- Bi3AsTe3 [P21/m]: r2SCAN+rVV10 shear modulus of elasticity 18.3 GPa, E 45.3 GPa, Poisson ratio 0.24, calculated density 7.70 g/cm^3, inverse volume compressibility 27.2 GPa, A^U 1.1
- HfZn12 [I4/mmm]: r²SCAN second-order elastic constant C<sub>11</sub> 214 GPa, second-order elastic constant C<sub>12</sub> 45.0 GPa, second-order elastic constant C<sub>13</sub> 76.6 GPa, second-order elastic constant C<sub>33</sub> 152 GPa, second-order elastic constant C<sub>44</sub> 69.6 GPa, second-order elastic constant C<sub>66</sub> 50.8 GPa
- AsHfRh [Pnma]: r²SCAN perceptual lightness L* 76, CIE a* 4, color parameter b* 1, chroma (C*<sub>ab</sub>) 4
- Hf<sub>2</sub>RuSi<sub>2</sub> [Immm]: r²SCAN average volume per atom 16.2 A^3/atom
- GaRu<sub>6</sub>Ta<sub>5</sub> [Immm]: r²SCAN free-carrier plasma frequency 3.67 eV, rms band velocity at the Fermi level 3.21 ×10⁵ m/s, electrical resistivity times electron MFP 13.0 ×10⁻¹⁶ Ω m², lowest Drude plasma frequency 2.34 eV, largest intraband plasma frequency 4.54 eV, resistivity–mean free path product along the best axis 8.99 ×10⁻¹⁶ Ω m²
- CrAc2CeO6 [Fm-3m]: r2SCAN+U shortest Cr–O bond length 1.95 angstrom, shortest Ce–O bond length 2.25 angstrom, shortest Ac–O bond length 2.97 angstrom
- Ca<sub>3</sub>N<sub>6</sub>SnZr<sub>2</sub> [C2/m]: r²SCAN valence-band hole effective mass at an angle of 14° to a 0.81 m_0, hole effective mass along the b axis 0.88 m_0, m<sub>h</sub> at 14° to the (001) plane normal 1.2 m_0
- FrNiGaF6 [Imma]: r2SCAN+U average on-site plus induced spin moment μ<sub>s</sub> per Ni 2 μB
- Ba5Sb9 [Fdd2]: r2SCAN+rVV10 Ba 5p orbital occupancy per atom 6.0, E<sub>F</sub>-referenced center of mass of the occupied Ba 5p partial DOS -13.97 eV, Sb 5s orbital occupancy per atom 1.8, E<sub>F</sub>-referenced center of mass of the occupied Sb 5s partial DOS -9.11 eV, Sb 5p orbital occupancy per atom 3.9, E<sub>F</sub>-referenced center of mass of the occupied Sb 5p partial DOS -2.38 eV
- In<sub>2</sub>NiZr [Cmcm]: r²SCAN zirconium 4d density of states at the Fermi energy per eV per zirconium atom 0.91, nickel 3d density of states at the Fermi energy per eV per nickel atom 0.40, indium 5s density of states at the Fermi energy per eV per indium atom 0.024, indium 5p density of states at the Fermi energy per eV per indium atom 0.15
- GaPt<sub>2</sub>Sn<sub>3</sub>Sr<sub>2</sub> [Cm]: r²SCAN strontium 4d density of states at the Fermi energy per eV per strontium atom 0.29, platinum 5d density of states at the Fermi energy per eV per platinum atom 0.21, gallium 4s density of states at the Fermi energy per eV per gallium atom 0.087, gallium 4p density of states at the Fermi energy per eV per gallium atom 0.33, tin 5s density of states at the Fermi energy per eV per tin atom 0.066, tin 5p density of states at the Fermi energy per eV per tin atom 0.34
- Nb<sub>3</sub>Pd<sub>2</sub>Rh<sub>3</sub> [Pmmm]: r²SCAN Nb 4d orbital occupancy per atom 4.1, E<sub>F</sub>-referenced center of mass of the occupied Nb 4d partial DOS -2.68 eV, Rh 4d orbital occupancy per atom 8.2, E<sub>F</sub>-referenced center of mass of the occupied Rh 4d partial DOS -2.98 eV, Pd 4d orbital occupancy per atom 9.1, E<sub>F</sub>-referenced center of mass of the occupied Pd 4d partial DOS -3.96 eV